{"compound": "ZnO", "system": "slab model of the (10-10) surface, thickness ≈ 11 Å, Ni substituted for the outermost Zn", "method": "DFT (PBEsol)", "total magnetic moment per atom [Bohr magnetons per atom]": 0.25}
{"compound": "ordered Mg0.5Zn0.5O(11-20)", "space_group": "R-3m, rhombohedral", "system": "slab thickness = 7.6 Å", "method": "rigid-ion Morse (force field)", "surface energy σ [J m⁻²]": 1.98}
{"compound": "rutile TiO2", "space_group": "P42/mnm", "system": "(001) surface, 4.4 Å film", "method": "Buckingham (force field)", "surface energy σ [J m⁻²]": 2.53, "experiment": "TiO2 (rutile, P42/mnm): mean surface energy 2.2 J/m² (surface enthalpy)"}
{"compound": "zincblende Si0.5Ge0.5(1 1 0)", "space_group": "F-43m, cubic", "system": "13.8 Å film with H-terminated surfaces", "method": "HSE06@PBE", "theoretical smallest valence-to-conduction band gap at the same k-point [eV]": 1.507}